Simulation summary

Calculations on Ti5Co6Cu in Immm with r2SCAN meta-GGA yield a density of states within about 0.4 eV of the Fermi level of 0.841 states/eV per atom. With DFT (PBEsol), we obtain for the (001) surface of ZrBi in P213 (8.6 Å film) a density of states within about 0.4 eV of the Fermi level of 0.709 states/eV per atom. With r²SCAN+D3(BJ)+SOC, we obtain for Bi incorporated on the Se sublattice (next to 2 Ti and 1 Zr) in ZrTiSe4 in P2/m (6.25% Bi) a density of states within about 0.4 eV of the Fermi level of 0.341 states/eV per atom. Calculations on CoAg in P-3m1 with DFT (PBEsol) yield a density of states within about 0.4 eV of the Fermi level of 0.829 states/eV per atom, a spin polarisation near the Fermi level of -58.12 % and a largest spin moment on one atom of 1.704 μB. Calculations on a neutral O interstitial in TaNb2WSe8 in Pmm2 (24-atom cell) with r²SCAN+rVV10 (remark: doubtful: the cells may differ in a second way, such as a distortion that only some of them made, so their differences needn't come from the stated change) yield a density of states within about 0.4 eV of the Fermi level of 0.394 states/eV per atom. With DFT (PBEsol), we obtain for a neutral Ir monovacancy in K2IrO4 in C2/m (28-atom cell) a density of states within about 0.4 eV of the Fermi level of 0.625 states/eV per atom, a spin polarisation near the Fermi level of 45.26 % and a net spin moment of the cell of 0.998 μB. With r2SCAN meta-GGA, we obtain for Au6Cu3Ga2 in P-1 a density of states within about 0.4 eV of the Fermi level of 0.277 states/eV per atom. Calculations on a neutral N monovacancy (site 1 of 2) in Sc5N4 in R-3m (36-atom cell) with HSE06 hybrid DFT yield a density of states within about 0.4 eV of the Fermi level of 0.305 states/eV per atom. With r2SCAN meta-GGA, we obtain for CuO in P42/mmc a density of states within about 0.4 eV of the Fermi level of 0.569 states/eV per atom. Calculations on Au incorporated on the Si sublattice in Hf3Si2 in P4/mbm (1 in 12) with LAK yield a density of states within about 0.4 eV of the Fermi level of 0.609 states/eV per atom. Calculations on W incorporated on the Ta sublattice (14-fold site) in Ta3Cu2 in I4/mmm (16.7% W) with r²SCAN+D3(BJ)+SOC yield a density of states within about 0.4 eV of the Fermi level of 0.495 states/eV per atom. With BEEF-vdW, we obtain for a neutral Si monovacancy in SiSn in Fmmm (32-atom cell) a density of states within about 0.4 eV of the Fermi level of 0.210 states/eV per atom. Calculations on a neutral N interstitial in Ti7TaC4 in R3m (24-atom cell) with r²SCAN+SOC yield a density of states within about 0.4 eV of the Fermi level of 0.471 states/eV per atom. Calculations on a neutral Al-on-Ni antisite (site 1 of 2) in Co2PtNi2Al5 in P4mm (40-atom cell) with HSEsol yield a density of states within about 0.4 eV of the Fermi level of 0.289 states/eV per atom. With DFT (PBEsol), we obtain for Fe incorporated on the Be sublattice (next to 10 Be, 1 Ni and 3 Zn) in Be6NiZn in R-3m (1 in 24) a density of states within about 0.4 eV of the Fermi level of 0.266 states/eV per atom, a spin polarisation near the Fermi level of -1.83 %, a net spin moment of the cell of 1.87 μB and a largest spin moment on one atom of 1.409 μB. Calculations on ZrNiB4 in Cmmm with r2SCAN meta-GGA yield a density of states within about 0.4 eV of the Fermi level of 0.292 states/eV per atom. With r2SCAN meta-GGA, we obtain for the neutral Te self-interstitial in V2Te3 in R-3c (30-atom cell) a density of states within about 0.4 eV of the Fermi level of 0.623 states/eV per atom, a spin polarisation near the Fermi level of 5.12 %, a net spin moment of the cell of 0.339 μB and a largest spin moment on one atom of 2.450 μB. With TM, we obtain for a neutral O interstitial in Pd5Au2Sb in C2/m (32-atom cell) a density of states within about 0.4 eV of the Fermi level of 0.462 states/eV per atom. With DFT (PBEsol), we obtain for Pt incorporated on the Si sublattice (site 3 of 3) in Mg9Si5 in P63/m (1 in 10) a density of states within about 0.4 eV of the Fermi level of 0.237 states/eV per atom. With HSE06 hybrid DFT, we obtain for Pd7InSb2As2 in C2/m a density of states within about 0.4 eV of the Fermi level of 0.261 states/eV per atom. Calculations on a neutral Si monovacancy (site 2 of 4) in Ti5Nb5Si6 in Cm (48-atom cell) with HSE12 yield a density of states within about 0.4 eV of the Fermi level of 0.473 states/eV per atom. Calculations on Nb4AlC3 MAX phase with BEEF-vdW yield a density of states within about 0.4 eV of the Fermi level of 0.322 states/eV per atom. With SG4, we obtain for ScTi7Ni4 in Imma (middle pair) a density of states within about 0.4 eV of the Fermi level of 1.360 states/eV per atom. Calculations on VSn3Se8 in P-3m1 with rev-vdW-DF2 yield a density of states within about 0.4 eV of the Fermi level of 0.585 states/eV per atom, a spin polarisation near the Fermi level of 27.54 % and a largest spin moment on one atom of 1.040 μB.